Simulation summary

Within PBEsol ΔSCF on r2SCAN+rVV10 geometries, an O atom (in Cl3HMoO; bonded to H and Mo; accepting an H bond from O, donating an H bond to O) of the adsorbed product of the step O-MoCl4* + H2O → O-MoCl3(OH)* + HCl (earlier: MoCl5 binds at O-H and loses Cl as HCl) on (101)-oriented α-cristobalite SiO2 with a single-silanol surface concentration of 4.9 × 10¹⁴ cm⁻² (adsorbed at a surface density of 0.61 × 10¹⁴ per cm²) (remark: not checked against measurements; the product may have lower forms) is found to have a ΔEB(O 1s) relative to O bound to 2 H in H2O(g) of -2.12 eV. the isolated neutral Na–Sn diatomic system (lowest state identified, spin-unrestricted SCF) was studied in scalar-relativistic r2SCAN (remark: the basis may hold a barely bound electron too tightly), where its Nα − Nβ at R = 0.2 Å equals 1. Within r2SCAN on r2SCAN+rVV10 geometries, a C atom (bonded to 2 O and C, and to Mo of the surface) of intact adsorbed tBuCOOH on bare Mo(110) (coverage 0.89 per nm²) is found to have a ground-state Bader charge of C of 0.63 e, a final-state partial charge on C from Bader analysis, including the charge of the core hole of -0.11 e and a gain in QTAIM electron population of the adsorbate due to the core hole (exaggerates the charge transfer) of 0.70. Within LAK on r2SCAN geometries, an O atom (bonded to 2 In and 1 Zn; to 2 In and 2 Zn without the defect; 3.53 Å from the defect) at interstitial H (charge -1; as H on metal; nearest metals Zn at 1.6 Å, In at 2.3 Å, In at 2.5 Å, Zn at 2.8 Å and In at 3.1 Å) in In-Zn-O in the amorphous phase (In:Zn at. ratio 1:2) (remark: such values missed their lab check; a learned potential made the glass; the structure isn't a minimum in HSE06; usually not the lowest form at this charge; includes a lasting rearrangement of the glass) is found to have a C_Q(¹⁷O) of 2.98 MHz. Within optB88-vdW//rev-vdW-DF2, the reaction Al(Me-amd)I2* → AlI2* + Me-amd* on Al/Ir-terminated IrAl(110) (Me-amd: N,N'-dimethylacetamidinate) (remark: this method puts whole depositions too far uphill; an adsorbate has partly split) is found to have a surface reaction energy ΔE, each adsorbate in its own cell of 0.38 eV. An O atom (bonded to 2 Ga and 1 Zn; 3.59 Å from the defect) at an O vacancy holding one H (charge +1; as H on metal; the missing O was bonded to 1 In, 1 Ga and 1 Zn; nearest metals Zn at 1.8 Å, Ga at 2.2 Å, In at 2.2 Å, Ga at 3.2 Å and Zn at 3.7 Å) in amorphous InGaZnO4 of low density (4.75 g/cm³) was studied in r²SCAN (remark: not checked against measurements; a learned potential made the glass; without the cell's charged background, about 0.2 eV higher per unit of positive charge; with the core hole its sign may differ), where its initial-state O 1s core-level shift (CLS) from the mean O binding energy in the defect-free film equals 0.46 eV and its initial-state oxygen 1s core-electron binding energy minus that of the same atom without the defect equals -0.01 eV. Within DD-PBE0 on HSE06 geometries, C_N in sinoite (N2OSi2) (charge 0, spin 1/2, about C1 symmetry, nucleus: Si with 1 O at 1.62 Å and 3 N at 1.72 to 1.73 Å, 4.44 Å from the atom with the most spin) is found to have a N↑ − N↓ in the atom's Voronoi cell of 0.003 electrons. the reaction 3 Mo(CO)6(g) + SiH3N(CH3)2(g) → Mo3Si(s) + CH3NCH2(g) + 18 CO(g) + 2 H2(g) was studied in optB88-vdW//rev-vdW-DF2 (remark: this method missed its lab check, putting depositions too far uphill), where its E_elec(products) − E_elec(reactants) equals 15.47 eV, its ΔG_rxn (200 °C, each gas at 1 bar) equals 2.85 eV, its ΔG_rxn (300 °C, each gas at 1 bar) equals 0.47 eV and its ΔG_rxn (400 °C, each gas at 1 bar) equals -1.87 eV. Within optB88-vdW//rev-vdW-DF2, the reaction SiH3SiH2SiH2* → SiH3SiH2* + SiH2* on Si-terminated NbSi2(10-12) (remark: the same calculation in rev-vdW-DF2 missed its lab check) is found to have an energy barrier for the surface reaction from the adsorbed initial state of 0.41 eV. An ordered alloy with silicon at a site fraction x = 1/8 on the arsenic sublattice of AsGa (F-43m, cubic) (neutral Ga8As7Si supercell, space group F-43m) was studied in PBEsol, where its mean a-axis lattice parameter in terms of the host cell equals 5.652 angstrom. Within ωB97M-V//ωB97X-D3(BJ), I atom loss from gas-phase TiCl3I⁻ to give TiCl3⁻ (remark: not checked against measurements; unsure, as CCSD(T) disagrees) is found to have a dissociation energy at 0 K of 3.09 eV. B4HfIr3 (P63/m, hexagonal) (r2SCAN-relaxed structure) was studied in r²SCAN, where its average Fermi velocity equals 3.80 ×10⁵ m/s. sulfur segregated at the Cu(111)∥Al-terminated wz-AlN(0001) coincidence interface (area per solute 0.72 nm², supercell with 13:9 surface cells, rotation angle 13.9°, in-plane strains in AlN of -2.2% and -2.2%) was studied in r²SCAN (remark: this method missed its lab check; an idealized interface, with no sites tried inside the AlN; the conductor would break within itself first), where its ΔW_sep per solute atom (Rice-Wang), solute on the Cu fracture surface, negative for embrittlement equals -0.84 eV and its change in ideal work of separation per area, solute remaining on the Cu surface equals -0.19 J/m². D0a AlCu3 (in the setting with a < b) was studied in r2SCAN + Boltzmann transport (remark: this method missed its lab check), where its ρa(673 K), phonon-limited equals 8.32 micro-ohm cm, its b-axis phonon-limited resistivity at 673 K equals 12.4 micro-ohm cm, its electrical resistivity due to phonon scattering at 673 K, current along c equals 12.4 micro-ohm cm and its phonon-limited electrical resistivity at 673 K, averaged over directions equals 10.7 micro-ohm cm. Within RPBE//rev-vdW-DF2, CH3O* on Al-terminated RuAl(100) (remark: the same calculation in rev-vdW-DF2 missed its lab check) is found to have a ΔEf (vs. CH4(g), H2O(g), H2(g)) of 0.24 eV. the isolated neutral He–F diatomic system (lowest state identified, spin-unrestricted SCF) was studied in scalar-relativistic r2SCAN, where its ⟨S²⟩(R = 1.2 Å) equals 0.75, its ⟨S²⟩(R = 1.3 Å) equals 0.75, its ⟨S²⟩(R = 1.4 Å) equals 0.75, its ⟨S²⟩(R = 1.5 Å) equals 0.75, its ⟨S²⟩(R = 1.6 Å) equals 0.75 and its ⟨S²⟩(R = 1.8 Å) equals 0.75.